Na₄Pd₃AuPb₄ (C222) / GGA-PBEsol / formation energy: -0.27 eV/atom
TaOs₂Al (Fm-3m) / LDA / formation energy: -0.53 eV/atom
BaYAg₂O₅ (P4/mmm) / MACE-MPA-0 (machine-learned potential) / formation energy: -1.65 eV/atom
AgGaSTe (Aem2) / PET-OMat-S (machine-learned potential) / formation energy: -0.34 eV/atom